Computed values

| Compound | Space group | Method | Result |
|---|---|---|---|
| Li2BeZnSb2 | I-42d | DFT-r2SCAN | shear modulus 43.5 GPa; Young's modulus 103 GPa |
| orthorhombic rubidium tungsten selenide (Rb2WSe4) | Pnma, no. 62 | HSEsol | volume 33.0 Å³ per atom |
| trigonal nickel cobalt telluride (NiCoTe2) | P-3m1, no. 164 | DFT-PBE | formation energy -0.11 eV per atom |
| orthorhombic lanthanum titanium oxide (La3Ti4O12) | Amm2, no. 38 | DFT-PBE | volume 12.6 Å³ per atom |
| tetragonal iron aluminum silicide (Fe6AlSi) | P4/mmm, no. 123 | DFT-r2SCAN | density 7.28 g/cm³; cohesive energy 4.66 eV/atom |
| monoclinic MnLi3Br2Cl3 | Pm, no. 6 | r2SCAN+U | volume 23.3 Å³ per atom |
| Cs7V2F11 | I4/mmm | r2SCAN+U | formation energy -2.98 eV per atom |
| tetragonal intermetallic LiCeBi2 | P4/nmm, no. 129 | DFT-r2SCAN | volume 28.1 Å³ per atom |
| cubic intermetallic TaPdIn | F-43m, no. 216 | DFT-r2SCAN | formation energy -0.12 eV per atom |
| tetragonal Mn2PtSn | I-4m2 | DFT-r2SCAN | largest atomic moment 3.98 μB; magnetisation 0.00 T; size of the spin polarisation at Fermi level 9 %; lead of parallel spins over the best other order -188 meV per magnetic atom |
| tetragonal tantalum vanadium carbide (TaVC2) | P4/mmm, no. 123 | DFT-r2SCAN | volume 10.3 Å³ per atom |
| cubic intermetallic ZrMoBe4 | F-43m, no. 216 | DFT-r2SCAN | shear modulus 99 GPa; Young's modulus 244 GPa |